Simulation summary

low-density amorphous InGaZnO$_{4}$ (5.53 g/cm³), O atom (bonded to 2 In and 1 Ga at 1.86 to 2.14 Å), quenched sample no. 6, free of defects; LAK on r2SCAN geometries (remark: such values missed their lab check; a learned potential made the glass); quadrupole coupling C_Q of ¹⁷O 4.54 MHz